Simulation summary

Si₃Ge₂Sn [I4̄m2], -2.4% axial strain in the [001] direction by rSCAN → theoretical band gap 0.26 eV
Na₃AuO [Pm3̄m], under biaxial strain of +2% in the (001) plane by DFT (PBEsol) → theoretical band gap 0.98 eV
CaAg₂ [Imma] by DFT (PBEsol) → theoretical band gap 0.00 eV
FeRh₃Al₂ [P4/mmm] by DFT-LDA → theoretical band gap 0.00 eV
Mg₂Cd₃S₅ [Imm2], under biaxial strain of +2% in the (100) plane by hybrid DFT (HSE06) → theoretical band gap 2.57 eV
La₂O₃ [Pnma] by hybrid DFT (HSE06) → theoretical band gap 3.86 eV [measured: La2O3 (P-3m1): band gap 5.5 eV]
GeSiCSn [R3m] by hybrid DFT (HSE06) → theoretical band gap 0.00 eV
SrMgAg₅ [I4̄m2], uniaxially strained by +1.5% along [001], zero transverse strain by DFT (r2SCAN) → theoretical band gap 0.00 eV
RbCdBiI₆ [P312] by DD-PBE0 → theoretical band gap 4.25 eV
TaW₂VP₄ [P6̄m2] by PBEsol+SOC → theoretical band gap 0.00 eV
HfRuTe [F4̄3m] by evGW0@r2SCAN → theoretical band gap 0.48 eV
YRhSi [P4/nmm] by hybrid DFT (HSE06) → theoretical band gap 0.00 eV